Formula, Space group, Case, Functional, Remark, Result
orthorhombic TaW3S4Se4, No. 44, under biaxial strain of -0.8% in the (010) plane, HISS, -, N(E) within ~0.4 eV of EF 0.207 states/eV per atom
tetragonal CoIr4Fe3, No. 139, -, PBEsol+SOC, -, N(E) within ~0.4 eV of EF 1.298 states/eV per atom; maximum atom-resolved spin moment 2.100 μ_B; maximum absolute m_orb over all atomic sites 0.082 μ_B
IrCu11, P-62m, -, vdW-DF3-opt1, -, N(E) within ~0.4 eV of EF 0.428 states/eV per atom
orthorhombic Cu2HgSnSSe3, No. 38, -, SCAN, -, N(E) within ~0.4 eV of EF 0.294 states/eV per atom
YFeCd5, P4/mmm, -, PBEsol, not the ground state, N(E) within ~0.4 eV of EF 0.844 states/eV per atom; maximum atom-resolved spin moment 2.550 μ_B
monoclinic Ti6C5S, No. 12, pressure: 9 GPa, optB86b-vdW, -, N(E) within ~0.4 eV of EF 0.302 states/eV per atom
Sc4PSeS2, P2/m, -, TASK, -, N(E) within ~0.4 eV of EF 0.429 states/eV per atom
Ru3Ir, P3m1, "-3.6% biaxial strain in the (0001) plane, other dimensions held", PBEsol, -, "N(E) within ~0.4 eV of EF 0.747 states/eV per atom; strain energy per atom 110.1 meV atom⁻¹; average in-plane normal stress (+ tensile, − compressive) -39.59 GPa"